[HSE06] Al₆B₂N₂As₅P (space group P1, No. 1) (remark: doubtful: it includes the strain energy of another functional's geometry): enthalpy of mixing ΔH_mix from the Cm end members Al₃BNP₃ and Al₃BNAs₃ = -8.276 meV atom⁻¹
[r2SCAN+D3(BJ)] Hf₃Ta₂S₅Se₅ (space group P3m1, No. 156), neutral vacancy on the tantalum sublattice (site 1 of 2), 45-atom cell: average nearest-neighbor outward relaxation at the defect site = 0.190 Å, largest displacement of a host atom = 0.441 Å
[PBEsol] TaCuAl₆ intermetallic (space group P4/mmm, No. 123), neutral vacancy on the aluminum sublattice (next to 8 Al, 2 Cu and 2 Ta), 32-atom cell: density of states within about 0.4 eV of the Fermi energy = 0.472 states/eV per atom
[HISS] radium lutetium molybdenum oxide Ra₂LuMoO₆ (space group Fm-3m, No. 225), (110) slab, 8.9 Å film: density of states within about 0.2 eV of the Fermi energy = 0.364 states/eV per atom
[HSE06] Mn₂Ga₅ intermetallic (space group P4/mbm, No. 127), (100) slab, 13.0 Å film: work function = 4.03 eV
[PBEsol] monoclinic Lu₂O₃, phosphorus substitutional on oxygen (site 2 of 5), 1 in 18: substitution energy E_sub = 7.51 eV
[HSE12] HfTi₅Ga₆ intermetallic (space group Immm, No. 71): density of states within about 0.4 eV of the Fermi energy = 0.421 states/eV per atom
[PBEsol] barium rhodium gallium arsenide BaRh₂GaAs (space group I4mm, No. 107), (100) slab, 6.3 Å film: density of states within about 0.2 eV of the Fermi energy = 0.667 states/eV per atom
[MS2] Cd₂OS(110) surface (space group I-42d, No. 122), 5.8 Å film: ionization potential = 5.80 eV
[LDA] Hf3S3Se2Te (space group P3m1), P substituting for Te, 1 in 4 (remark: doubtful: it includes the strain energy of another functional's geometry): substitution energy E_sub = 0.73 eV
[PBEsol+SOC] barium iron silicide BaFeSi₃ (space group I4mm, No. 107), (100) slab, 6.4 Å film: density of states within about 0.2 eV of the Fermi energy = 0.774 states/eV per atom, largest single-site spin moment (m_max) = 1.689 μB, largest absolute orbital contribution to an atom's magnetic moment = 0.094 μB
[PBEsol] Y₂Ni₄GeAs₃ (space group P-4m2, No. 115): density of states within about 0.4 eV of the Fermi energy = 0.486 states/eV per atom
[GAM] lithium titanium nitride Li₂TiN₂ (space group P-3m1, No. 164), (11-20) slab, 9.1 Å film: calculated direct band gap = 1.595 eV
[HSE06] GdSeO₃Cl (space group Pnma, No. 62): ΔH_f = -2.08 eV atom⁻¹
[r²SCAN] TiRu₂Ni₂Al₃ intermetallic (space group Cm, No. 8): density of states within about 0.4 eV of the Fermi energy = 0.430 states/eV per atom
[optB88-vdW] calcium palladium platinum germanide CaPdPtGe₂ (space group I-4m2, No. 119), neutral vacancy on the calcium sublattice, 25-atom cell, from the pure elements: E_f = 3.28 eV